[hybrid DFT (HSE06)] Ti4Ru2NiAl9 (space group No. 99): mean density of states in a window of roughly ±0.4 eV centred on E_F = 0.491 states/eV per atom
[WC] MnZn6 (space group Cmmm): mean density of states in a window of roughly ±0.4 eV centred on E_F = 0.485 states/eV per atom, spin polarization near E_F = -31.99 %, largest atomic spin magnetic moment = 2.659 μ_B
[DFT (PBEsol)] YHfPt6 (space group No. 65), chemically ordered, P4/mmm: mean density of states in a window of roughly ±0.4 eV centred on E_F = 0.462 states/eV per atom
[hybrid DFT (HSE06)] Co6NiGe2Si2 (space group No. 156): mean density of states in a window of roughly ±0.4 eV centred on E_F = 0.264 states/eV per atom, spin polarization near E_F = -22.00 %, largest atomic spin magnetic moment = 2.158 μ_B
[DFT (PBEsol)] K6Bi2SC4O16 (space group No. 203): mean density of states in a window of roughly ±0.4 eV centred on E_F = 0.197 states/eV per atom
[hybrid DFT (HSE06)] Sc2Co3Al (space group No. 194) (remark: doubtful: a missing or small moment may come from starting with too little spin, or none): mean density of states in a window of roughly ±0.4 eV centred on E_F = 0.430 states/eV per atom, isotropic shear modulus μ (Hill approximation) = 58.09 GPa, aggregate Young's modulus Y (VRH) = 153.5 GPa, c11 = 242.4 GPa, c12 = 69.18 GPa, c13 = 102.8 GPa
[DFT (PBEsol)] Ni4S (space group No. 121), lattice fixed to that of Pd4S: mean density of states in a window of roughly ±0.4 eV centred on E_F = 1.533 states/eV per atom, spin polarization near E_F = -47.31 %, largest atomic spin magnetic moment = 0.423 μ_B
[DFT (r2SCAN)] Ta3Nb4Ir6 (space group No. 166): mean density of states in a window of roughly ±0.4 eV centred on E_F = 0.788 states/eV per atom
[LDA+SOC] CoPt4 (space group No. 139), moments aligned ferromagnetically: mean density of states in a window of roughly ±0.4 eV centred on E_F = 1.308 states/eV per atom, largest atomic spin magnetic moment = 1.774 μ_B, maximum absolute site-resolved orbital moment m_orb = 0.060 μ_B
[rMS-RPBEl] VTi3S4Te4 (space group No. 156): mean density of states in a window of roughly ±0.4 eV centred on E_F = 0.508 states/eV per atom, spin polarization near E_F = 16.72 %, largest atomic spin magnetic moment = 1.352 μ_B
[DFT (LDA)] Sn2GeTeSe3 (space group No. 1), P1 atomic arrangement with 42% mixed pairs: mean density of states in a window of roughly ±0.4 eV centred on E_F = 0.360 states/eV per atom
[DFT (r2SCAN)] WSi2 (space group Pnma): mean density of states in a window of roughly ±0.4 eV centred on E_F = 0.092 states/eV per atom
[BEEF-vdW] TiCu2Al (space group No. 221): mean density of states in a window of roughly ±0.4 eV centred on E_F = 0.644 states/eV per atom, spin polarization near E_F = -0.71 %, largest atomic spin magnetic moment = 0.926 μ_B
[DFT (r2SCAN)] Mo2WPt6Cu3 (space group No. 65), -1% equibiaxial strain in (001): mean density of states in a window of roughly ±0.4 eV centred on E_F = 0.531 states/eV per atom, energy relative to the unstrained structure = 3.156 meV atom⁻¹, mean in-plane normal stress in the tension-positive convention = -3.605 GPa
[hybrid DFT (HSE06)] PdAgCuS4 (space group No. 74), P = 6 GPa (remark: doubtful: the average over energy may be far from the value at the Fermi level itself, and can even change the other way): mean density of states in a window of roughly ±0.4 eV centred on E_F = 0.189 states/eV per atom
[LAK] HfSb2 (space group No. 62): mean density of states in a window of roughly ±0.4 eV centred on E_F = 0.205 states/eV per atom